Ag4Au4Sn [I4/mmm] was studied in PET-OMat-S (machine-learned potential), where its lowest optical phonon at the zone centre (negative if imaginary) equals 42.93 cm⁻¹.
O4TaV [P21/c] was studied in PET-OMat-S (machine-learned potential), where its lowest optical phonon at the zone centre (negative if imaginary) equals 68.70 cm⁻¹.